formula  symmetry  system  functional  remark  surface energy [J/m^2]
AgPtZrMg(110) surface  F-43m, No. 216  4.6 Å thick film  EAM (force field)  -  1.27
Rh2Cr(101) surface  I4/mmm, No. 139  12.9 Å thick film  vdW-DF-C09  doubtful: it includes the strain energy of another functional's geometry  3.17
Na2CdTiO4  I-4  (100) surface, 12.7 Å film  DFT-r2SCAN  -  0.93
indium(I) selenide(001) surface  C2/m, No. 12  12.2 Å thick film  DFT-r2SCAN  doubtful: it includes the strain energy of another functional's geometry  0.25
Ca2AgIn  Pmma  (110) surface, 9.1 Å film  DFT-HSE06  doubtful: it includes the strain energy of another functional's geometry  0.71
Ag2In  Pnma  (010) surface, 6.3 Å film  PET-MAD-S 1.6 (machine-learned potential)  -  0.82
Pb2SeTe(110) surface  P2/m, No. 10  11.5 Å thick film  DFT-HSE06  -  0.33
Sn7Au2Ni4(100) surface  C2/m, No. 12  13.2 Å thick film  MACE-MPA-0 (machine-learned potential)  -  0.72
CrNa2F4(010) surface  P2_1/c, No. 14  14.0 Å thick film  MACE-MPA-0 (machine-learned potential)  -  0.40
Al5P2AsSb2(100) surface  Imm2, No. 44  4.1 Å thick film  PET-OMAD-S (machine-learned potential)  -  0.64
silver(I) sulfide(100) surface  P2_12_12_1, No. 19  8.8 Å thick film  DFT-PBEsol  -  0.22
K2UO4  I4/mmm  (001) surface, 19.8 Å film  DFT-PBEsol  -  0.21
YO2  C2/m  (010) surface, 3.7 Å film  SevenNet-0 (machine-learned potential)  -  1.03
PdZrSb(001) surface  Pnma, No. 62  11.9 Å thick film  DFT-HSE06  doubtful: it includes the strain energy of another functional's geometry  1.64
CoUP2(100) surface  P4/nmm, No. 129  5.5 Å thick film  DFT-r2SCAN  doubtful: the cell isn't fully relaxed  1.68
KNaMoO2F4  P4/nmm  (100) surface, 9.0 Å film  DFT-r2SCAN  -  0.25